Calculated properties

Calculations on P on Al's site in α-Al2O3 (space group R-3c) (charge +1, spin 1/2, about C3 symmetry, nucleus: Al with 6 O at 1.83 to 1.97 Å, 3.67 Å from the atom with the most spin, mean of 3 alike) with DD-PBE0 on HSE06 geometries (remark: this charge is never the stable one; the isotropic part lacks core polarization) yield an isotropic ²⁷Al hyperfine coupling a of 4.93 MHz and an axial ²⁷Al hyperfine coupling b (A∥ = a + 2b) of 0.90 MHz.
With HSE06 hybrid DFT, we obtain for arsenic substituting for aluminum in wurtzite AlN (space group #186) (charge +1, spin 1/2, about Cs symmetry, nucleus: Al with 4 N at 1.88 to 1.90 Å, 4.68 Å from the atom with the most spin, mean of 2 alike) (remark: this charge is never the stable one; rough, as it's sensitive to the k-mesh; the isotropic part lacks core polarization) an isotropic ²⁷Al hyperfine coupling a of 7.72 MHz and an axial ²⁷Al hyperfine coupling b (A∥ = a + 2b) of 0.33 MHz.